Calculated properties

| compound | system | theory | result |
|---|---|---|---|
| gaseous MoS3 | name: molybdenum trisulfide | ωB97X-D3(BJ) | central atom–ligand distance d(Mo–S) 2.090 Å; sulfur–molybdenum–sulfur angle 109 deg |
| gaseous MoSF⁺ | triplet, cation of: fluorosulfidomolybdenum | ωB97X-D3(BJ) | Mo–S separation 2.026 Å; Mo–F separation 1.814 Å; bond angle ∠(F–Mo–S) 115 deg |
| gaseous MoSF3⁻ | triplet, anion of: trifluorosulfidomolybdenum | ωB97X-D3(BJ) | Mo–S separation 2.150 Å; minimum Mo–F distance between central atom and ligand 1.916 Å; longest center-to-ligand Mo–F distance 1.932 Å; minimum bond angle θ(F–Mo–F) 95 deg; largest F–Mo–F bond angle 117 deg; min ∠F-Mo-S 114 deg |